Simulation summary

With rev-vdW-DF2, we obtain for Si-terminated TaSi2(10-12) with one Ta atom 3.3 Å below the surface replaced by N (N relaxes off the site) a height of N relative to the top atomic plane of the clean surface of -2.56 Å, an off-site displacement of N of 1.40 Å, a shortest d(N–Si) of 1.81 Å, a Bader charge of the nitrogen atom of -2.12 e and a maximal displacement magnitude among host atoms of 0.81 Å.
With rev-vdW-DF2, we obtain for the transition state for N penetration into the Mo(111) surface (1.9 N atoms/nm², between its most stable site on the surface and that up to 2.15 Å deep) a height of N relative to the top atomic plane of the clean surface of -1.86 Å, a shortest d(N–Mo) of 1.94 Å and a Bader charge of the nitrogen atom of -1.31 e.
Calculations on one N-for-Si substitution 2.5 Å deep in tetragonal WSi2(112) with Si termination (N relaxes off the site) with rev-vdW-DF2 (remark: metastable, as a structure with a displaced host atom lies lower) yield a height of N relative to the top atomic plane of the clean surface of -1.19 Å, an off-site displacement of N of 2.12 Å, a shortest d(N–Si) of 1.82 Å, a shortest d(N–W) of 2.15 Å, a Bader charge of the nitrogen atom of -2.05 e and a maximal displacement magnitude among host atoms of 0.92 Å.
Calculations on one N-for-Si substitution 5.6 Å deep in ZrSi2(021) with Si termination (axes c < a < b) with rev-vdW-DF2 yield a height of N relative to the top atomic plane of the clean surface of -6.03 Å, an off-site displacement of N of 0.45 Å, a shortest d(N–Si) of 1.92 Å, a shortest d(N–Zr) of 2.32 Å, a Bader charge of the nitrogen atom of -1.64 e and a maximal displacement magnitude among host atoms of 0.29 Å.